Computed values

| crystal | symmetry | system | method | remark | energy of formation [eV] |
|---|---|---|---|---|---|
| InGaAlP3 | Imm2, no. 44 | neutral point defect V(In), 30-atom simulation cell, with respect to the elemental phases | PET-OMat-S+D3(BJ) (machine-learned potential) | - | 3.79 |
| In3AlP4 | P-4m2 | neutral P-on-In antisite (site 1 of 2), 32-atom cell, from the pure elements | DFT-PBEsol | - | 2.23 |
| Li3Pb | Fm-3m, no. 225 | neutral point defect V(Li) (next to 4 Li and 4 Pb), 32-atom host supercell, Pb-rich regime | MACE-MPA-0 (machine-learned potential) | - | 0.65 |
| AlCu | P4/mmm | neutral H interstitial, 32-atom cell, Al-rich | PET-MAD-S 1.6 (machine-learned potential) | doubtful: it relaxed to a cell whose proportions differ from the given one's by over 8% | 1.09 |
| Au5Sb | R32 | neutral Au vacancy (next to 10 Au and 2 Sb), 24-atom cell, Au-rich | r2SCAN+D4 | doubtful: it includes the strain energy of another functional's geometry | 0.14 |
| RhPb2 | I4/mcm, no. 140 | neutral point defect Pb(Rh), 24-atom host supercell, Rh-rich regime | DFT-PBE | - | 1.69 |
| Ga2AlAsSb2 | P3m1, no. 156 | neutral point defect V(Al), 24-atom simulation cell, with respect to the elemental phases | revPBE | doubtful: it includes the strain energy of another functional's geometry | 1.83 |
| spinel zinc gallium oxide | Fd-3m, no. 227 | neutral point defect V(Zn), 28-atom simulation cell, with respect to the elemental phases | SevenNet-0 (machine-learned potential) | - | 6.24 |
| elemental silicon | I4_1/amd, no. 141 | neutral point defect F(i), (001) biaxial strain ε = -0.8%, 32-atom cell, relative to the pure elements | RPBE | doubtful: it includes the strain energy of another functional's geometry | -0.75 |
| Ti5CN4 | C2/m, no. 12 | neutral point defect V(Ti) (next to 6 N), 30-atom simulation cell, with respect to the elemental phases | DFT-PBEsol | - | 3.99 |
| rhombohedral boron nitride | - | neutral point defect V(N), 32-atom host supercell, B-rich regime | r2SCAN+rVV10 | doubtful: it includes the strain energy of another functional's geometry | 5.51 |
| tetragonal CsAuBr3 | - | neutral point defect V(Cs), 30-atom simulation cell, with respect to the elemental phases | DFT (LDA) | - | 5.02 |
| K2BrCl | P4/mmm, no. 123 | neutral point defect V(Br), 32-atom simulation cell, with respect to the elemental phases | DFT (r2SCAN) | - | 4.61 |
| MoSi2C3 | P3m1 | neutral Si vacancy (site 4 of 4), 48-atom cell, from the pure elements | PET-OMat-S (machine-learned potential) | - | 5.23 |
| niobium(II) oxide | Pm-3m, no. 221 | neutral point defect V(Nb), 24-atom host supercell, O-rich regime | DFT-PBE | doubtful: it includes the strain energy of another functional's geometry | -2.52 |
| Hf2ZrSnO8 | Pmmm | neutral Hf vacancy (site 2 of 2), 24-atom cell, from the pure elements | r2SCAN+rVV10 | doubtful: it includes the strain energy of another functional's geometry | 19.19 |